Calculated properties

Calculations on a neutral K vacancy in KNbO3 (P4mm) (30-atom cell) with HSE06 yield a calculated largest gap near E<sub>F</sub> of 2.310 eV, a calculated HOMO-LUMO gap of 0.000 eV, a net μ<sub>spin</sub> per cell of 1 Bohr magnetons and a max. atomic spin moment m<sub>s</sub> of 0.159 Bohr magnetons.

Calculations on Al substituting for Mg in MgCdO2 (P-4m2) (1 in 8) with RPBE yield a calculated largest gap near E<sub>F</sub> of 1.167 eV and a calculated HOMO-LUMO gap of 0.000 eV.

With PBEsol, we obtain for a neutral Na interstitial in KNaLi6Pb2O8 (P1) (36-atom cell) a calculated largest gap near E<sub>F</sub> of 1.826 eV and a calculated HOMO-LUMO gap of 0.000 eV.

With SCAN, we obtain for YScIn<sub>2</sub>N<sub>4</sub> (Cm) a calculated largest gap near E<sub>F</sub> of 1.508 eV and a calculated HOMO-LUMO gap of 1.508 eV.

Calculations on Ga<sub>4</sub>AlSb<sub>5</sub> (Cm) with HSE06@PBE yield a calculated largest gap near E<sub>F</sub> of 0.890 eV and a calculated HOMO-LUMO gap of 0.890 eV. Measurements on Al0.2Ga0.8Sb (alloy, F-43m) find a band gap of 0.94 eV (300 K, cast ingot, p-type 8.6e17 to 2.8e18 cm-3, optical).

With HSE06, we obtain for Zn<sub>2</sub>SeTe (R3m) a calculated largest gap near E<sub>F</sub> of 1.586 eV and a calculated HOMO-LUMO gap of 1.586 eV. When ZnSe0.5Te0.5 (alloy, F-43m) is measured, the band gap is 2.12 eV.

Calculations on P-site As (As<sub>P</sub>) (site 4 of 5) in Ga<sub>4</sub>AlP<sub>5</sub> (Cm) (substituted fraction x = 1/15) with HSE06@PBE yield a calculated largest gap near E<sub>F</sub> of 2.205 eV and a calculated HOMO-LUMO gap of 2.205 eV.

Calculations on a neutral F interstitial defect (F<sub>i</sub>) in MgO (54-atom host supercell) with r²SCAN+rVV10 yield a calculated largest gap near E<sub>F</sub> of 2.769 eV and a calculated HOMO-LUMO gap of 2.258 eV. Experiment gives undoped MgO (rock-salt, Fm-3m) a band gap of 7.8 eV (approximate).

With HSE06, we obtain for 3C-SiC a calculated largest gap near E<sub>F</sub> of 2.278 eV and a calculated HOMO-LUMO gap of 2.278 eV. As measured, SiC (F-43m) has a band gap of 2.3 eV (3C, indirect).

Calculations on Hf4CoIr3Sb4 (P-43m) with r²SCAN yield a calculated largest gap near E<sub>F</sub> of 1.334 eV and a calculated HOMO-LUMO gap of 1.334 eV.

With HSE06, we obtain for N substituting for O (next to 2 Mg and 4 Zn) in Mg2ZnO3 (I4/mmm) (under +0.75% of biaxial strain in the (001) plane, 6.67% N) (remark: doubtful: a missing or small moment may come from starting with too little spin, or none) a calculated largest gap near E<sub>F</sub> of 3.656 eV, a calculated HOMO-LUMO gap of 0.000 eV, a net μ<sub>spin</sub> per cell of 0.000 Bohr magnetons and a max. atomic spin moment m<sub>s</sub> of 0.000 Bohr magnetons.

Calculations on a neutral O vacancy (V<sub>O</sub>) (next to 4 Al) in YAl<sub>3</sub>O<sub>6</sub> (C2/m) (30-atom host supercell) with LDA yield a calculated largest gap near E<sub>F</sub> of 2.966 eV and a calculated HOMO-LUMO gap of 2.966 eV.

With PBE, we obtain for a neutral Te antisite on the Cu site (Te<sub>Cu</sub>) in Na<sub>2</sub>Cu<sub>2</sub>TeO<sub>6</sub> (C2/m) (33-atom host supercell) (remark: doubtful: the moment doesn't fit the electron count, so bands are partly filled on this k-mesh) a calculated largest gap near E<sub>F</sub> of 0.563 eV and a calculated HOMO-LUMO gap of 0.000 eV.

With PBEsol, we obtain for a 2D form of Bi<sub>2</sub>Sb<sub>2</sub>SeTe<sub>5</sub> a calculated largest gap near E<sub>F</sub> of 0.643 eV and a calculated HOMO-LUMO gap of 0.643 eV.

Calculations on a neutral Ga antisite on the Al site (Ga<sub>Al</sub>) (site 2 of 2) in Ga<sub>2</sub>Al<sub>3</sub>P<sub>5</sub> (Imm2) (30-atom host supercell) with HSE06@PBE yield a calculated largest gap near E<sub>F</sub> of 2.290 eV and a calculated HOMO-LUMO gap of 2.290 eV.

With r²SCANh, we obtain for Si-site Sb (Sb<sub>Si</sub>) in Mn<sub>2</sub>SiS<sub>4</sub> olivine (substituted fraction x = 1/4) (remark: not the ground state) a calculated largest gap near E<sub>F</sub> of 0.716 eV, a calculated HOMO-LUMO gap of 0.000 eV, a net μ<sub>spin</sub> per cell of 39 Bohr magnetons and a max. atomic spin moment m<sub>s</sub> of 4.501 Bohr magnetons.